Computed values

Q: What does r²SCAN+rVV10 give for the K2S3(110)/TiO2(100) (P4_2/mnm) interface?
A: The work of separation is 0.455 J/m2, the smallest cross-interface atomic separation is 2.52 Å and the interface dipole barrier is -1.86 eV.

Task: estimate the r²SCAN+rVV10 result for P-6m2 WN(0001) on R3m GeTe(11-20) (remark: this method failed a lab check: work of separation).
Answer: work of separation 3.00 J/m2

Task: estimate the r²SCAN+rVV10 result for Pm-3m ScF3(110) on R-3m LaSb5O12(10-14).
Answer: work of separation 0.860 J/m2, smallest cross-interface atomic separation 2.01 Å and interface dipole barrier 1.56 eV

Q: What does r²SCAN+rVV10 give for the CaS(100)/PrSF(001) interface?
A: The work of separation is 1.13 J/m2, the smallest cross-interface atomic separation is 2.70 Å and the interface dipole barrier is -1.28 eV.

Task: estimate the r²SCAN+rVV10 result for the TaB(010)/Au(111) interface, lattice match 4.
Answer: work of separation 3.93 J/m2, smallest cross-interface atomic separation 2.60 Å and V_CPD -1.04 eV

Q: What does r²SCAN+rVV10 give for Fm-3m Ag(100) on P4/nmm LaCuOSe(102) (remark: this method failed a lab check: work of separation)?
A: The work of separation is 1.04 J/m2.

Task: estimate the r²SCAN+rVV10 result for the TiSi(110)/Zn3Mo2O9(001) interface (remark: this method failed a lab check: work of separation).
Answer: work of separation 1.75 J/m2

Task: estimate the r²SCAN+rVV10 result for Pm-3m K3AuO(110) on I-42d CuGaS2(110).
Answer: work of separation 0.952 J/m2, smallest cross-interface atomic separation 1.77 Å and interface dipole barrier -2.80 eV